Computed values

[MACE-MPA-0 (machine-learned potential)] Cd3ZnSSe3 (P3m1), -0.75% uniaxial strain along [1-100]: V/N = 27.5 A^3/atom